Computed values

Calculations on half-Heusler YPdSb with r2SCAN meta-GGA yield a magnetization M of 0.00 μB/atom.
With r2SCAN meta-GGA, we obtain for ThCoSi₃ (I4mm) a magnetization M of 0.00 μB/atom.